DFT results

formula & system & method & remark & log10 of the backward rate constant in s⁻¹ (300 °C, per site at unit coverages) \\
\hline
transfer of the cyclo[C(CHCH3)CHCHCHCHCH] ligand from Ru(cyclo[C(CHCH3)CHCHCHCHCH])(chd)* to the Ru(0001) surface, leaving Ru(chd)* & chd: 1,3-cyclohexadiene & harmonic transition-state theory on r2SCAN+rVV10//rev-vdW-DF2 & the same calculation in rev-vdW-DF2 missed its lab check on barriers; the barrier may be too low, as DFT didn't follow the whole path & 5.5 \\